HF adsorbed on Si(111), with one F on each top Si atom, coverage 0.87 per nm², intact by HSE06-D3//r2SCAN+rVV10 (remark: not checked against measurements; an idealized termination) -> ΔE_ads (negative means binding) -0.05 eV
MeOH adsorbed on Si0.5Ge0.5(100)-(2×1), with one Cl on each dimer atom, coverage 0.82 per nm², intact by rev-vdW-DF2//r2SCAN+rVV10 (remark: not checked against measurements; one random arrangement of the alloy) -> ΔE_ads (negative means binding) -0.28 eV